Computed values

Task: estimate the r2SCAN result for Al substituting for Sc at the coincidence interface of Al3Sc(111) with Ti-terminated TiN(111) (most stable site, one antisite atom per 0.87 nm², matched at 1:4 surface cells, rotated by 0°, TiN strained by -3.4% and -3.4%) (remark: an idealized interface, with no sites tried inside the TiN).
Answer: Al antisite to nearest Ti separation 2.78 Å, minimum Al-Al interatomic distance measured from the antisite atom 2.86 Å, Al antisite to nearest N separation 3.79 Å, q_Bader(Al antisite) -0.13 e, m_Hirshfeld(Al antisite) 0.00 μB and site volume of the Al antisite atom by Voronoi analysis 16.4 Å³

Task: estimate the r2SCAN result for Al substituting for Sc at the coincidence interface of Al3Sc(111) with Ti(0001) (most stable site, one antisite atom per 0.87 nm², matched at 1:4 surface cells, rotated by 0°, Ti strained by -1.6% and -1.6%) (remark: an idealized interface, with no sites tried inside the Ti).
Answer: Al antisite to nearest Ti separation 2.81 Å, minimum Al-Al interatomic distance measured from the antisite atom 2.85 Å, m_Hirshfeld(Al antisite) 0.00 μB and site volume of the Al antisite atom by Voronoi analysis 16.3 Å³